Simulation summary

SOGGA predicts that an iridium-on-cobalt substitution (Ir_{Co}) in C15 TiCo2 (Fd-3m, no. 227) (on 1 of 16 sublattice sites) has a substitution energy of -0.33 eV. r²SCAN gives a neutral molybdenum vacancy (V_{Mo}) (next to 2 Ag, 1 Al, 10 Mo and 1 Pt) in Mo12PtAg2Al (P2/m, no. 10) (supercell size: 32 atoms, reference: pure elements) a formation energy of 2.62 eV. r²SCAN predicts that a tin-on-indium substitution (Sn_{In}) in Y4InS2 (P21/m, no. 11) (on 1 of 4 sublattice sites) has a lattice constant a of 3.958 Å, a lattice constant b of 13.50 Å, a lattice constant c of 6.871 Å, a mean distance from the doped site to its 6 nearest neighbours of 3.131 Å and a change in volume per atom of -0.195 %. r²SCAN predicts that a freestanding sheet of RhClI2 has an ionization potential of 6.02 eV. CAM-B3LYP gives a neutral tantalum vacancy (V_{Ta}) in ScZrTaO6 (P42nm, no. 102) (36-atom simulation cell) a computed gap between filled and empty levels of 4.773 eV, a net spin moment of the cell of 5 μB and a largest spin moment on one atom of 1.206 μB. r2SCAN+SOC gives a neutral tellurium self-interstitial (Te_{i}) in Zr6AlTe2 (P31m, no. 157) (27-atom simulation cell) a density of states within about 0.4 eV of the Fermi level of 0.664 states/eV per atom. optPBE-vdW gives the (110) face of BaCa2Mg (P4mm, no. 99) (5.8 Å thick film) (remark: doubtful) a density of states within about 0.2 eV of the Fermi level of 1.243 states/eV per atom. r2SCAN+D3(BJ) predicts that a bismuth-on-molybdenum substitution (Bi_{Mo}) in MoVS2Se2 (P-6m2, no. 187) (on 1 of 4 sublattice sites) has a density of states within about 0.4 eV of the Fermi level of 0.420 states/eV per atom, a spin polarisation near the Fermi level of 9.30 %, a net spin moment of the cell of 5.959 μB and a largest spin moment on one atom of 1.246 μB. HSE06 predicts that a neutral Ni vacancy (12-fold site) in Ni2Ge (P-62m) (27-atom cell, Ge-rich) (remark: doubtful: it includes the strain energy of another functional's geometry) has a formation energy of 0.34 eV. HSE12s predicts that the (001) face of Ba2TaN3 (C2/c, no. 15) (13.2 Å thick film) has an ionization potential of 4.14 eV. r²SCAN predicts that the (11-20) face of V2IrC (P63/mmc, no. 194) (4.2 Å thick film) has a mean distance to the nearest neighbour of 2.087 Å, a distance between the film's outermost nuclei of 2.924 Å and a shortest distance between two atoms of 1.925 Å. MS1 predicts that a neutral B vacancy in CaCuBN (P4/nmm) (32-atom cell) has a density of states within about 0.4 eV of the Fermi level of 0.251 states/eV per atom. PET-OMat-S (machine-learned potential) predicts that VW8 (I4/mmm, no. 139) has a volume of 15.9 Å³ per atom. PBEsol gives the (100) face of In4GaP2As3 (C2, no. 5) (14.0 Å thick film) a surface energy of 0.84 J/m². v2-sregTM gives an iridium-on-hafnium substitution (Ir_{Hf}) in AlB2-type hafnium diboride (P6/mmm, no. 191) (on 1 of 8 sublattice sites) a density of states within about 0.4 eV of the Fermi level of 0.201 states/eV per atom. TPSS predicts that a selenium-on-cobalt substitution (Se_{Co}) in PtCoO2 delafossite (on 1 of 7 sublattice sites) has a density of states within about 0.4 eV of the Fermi level of 0.450 states/eV per atom. LDA predicts that a freestanding sheet of CrAlSe3 (P21/m, no. 11) (2 monolayers) has a mean electron effective mass of 0.72 electron masses. PET-MAD-S 1.6 (machine-learned potential) gives the (001) face of Sr2NbN3 (C2/c, no. 15) (6.2 Å thick film) a surface energy of 1.04 J/m². HSE06 predicts that a molybdenum-on-niobium substitution (Mo_{Nb}) in bismuth orthoniobate (C2/c, no. 15) (on 1 of 4 sublattice sites) has a computed gap between filled and empty levels of 1.885 eV, a net spin moment of the cell of 1 μB and a largest spin moment on one atom of 0.564 μB. r²SCAN gives a chlorine-on-sulfur substitution (Cl_{S}) (site 6 of 7) in GeSb4S7 (P21/m, no. 11) (on 1 of 28 sublattice sites) (remark: doubtful: it includes the strain energy of another functional's geometry) a substitution energy of 0.13 eV. PBEsol gives Zn substituting for Ag in MgAg2SnS4 (P-42m) (1 in 8) a substitution energy of -0.70 eV. LDA predicts that a selenium-on-phosphorus substitution (Se_{P}) in CsNaCuP (P21/m, no. 11) (on 1 of 8 sublattice sites) has a computed widest gap near the Fermi level of 0.606 eV and a computed gap between filled and empty levels of 0.000 eV. r²SCAN gives Ta4W (I4/m, no. 87) a lattice constant a of 7.350 Å, a lattice constant c of 3.255 Å, a density of 17.14 g/cm³, a mean distance to the nearest neighbour of 2.782 Å and a shortest distance between two atoms of 2.782 Å. LDA gives a tungsten-on-antimony substitution (W_{Sb}) in lithium tetrathioantimonate (I-42m, no. 121) (on 1 of 8 sublattice sites) (remark: doubtful: the moment doesn't fit the electron count, so bands are partly filled on this k-mesh) a net spin moment of the cell of 0.769 μB and a largest spin moment on one atom of 0.445 μB. PBEsol predicts that a neutral silver vacancy (V_{Ag}) (site 1 of 3) in AuAg5Zn6 (P-1, no. 2) (24-atom simulation cell) has a largest shift of a host atom of 0.364 Å. LDA predicts that Cu7Ge (Fm-3m) (remark: doubtful) has a density of states within about 0.4 eV of the Fermi level of 0.308 states/eV per atom. r²SCAN gives Ti3PdPt2Ge2Si (Amm2, no. 38) a computed band gap of 0.00 eV. LDA gives the (010) face of LiC2HO2 (P-1, no. 2) (14.1 Å thick film) (remark: doubtful: it includes the strain energy of another functional's geometry) a surface energy of 0.34 J/m². LDA gives Si substituting for Ge (site 4 of 6) in Ge3C4 (Cm) (1 in 18) a density of states within about 0.4 eV of the Fermi level of 0.163 states/eV per atom. rVV10 gives Ta5Te2 (I4/mmm, no. 139) a lowest optical phonon at the zone centre (negative if imaginary) of 36.15 cm⁻¹. r²SCAN gives Ca3Cd4 (Immm) a density of states within about 0.4 eV of the Fermi level of 0.612 states/eV per atom, a shear modulus (Hill average) of 16.23 GPa, a Young's modulus (Hill average) of 41.88 GPa, a Poisson's ratio (Hill average) of 0.290, a longitudinal speed of sound in a polycrystal of 3.374 km/s and a transverse speed of sound in a polycrystal of 1.835 km/s. HSE06 gives the (100) face of stannite Ag2CdGeSe4 (I-42m, no. 121) (14.7 Å thick film) a computed smallest direct gap of 1.309 eV.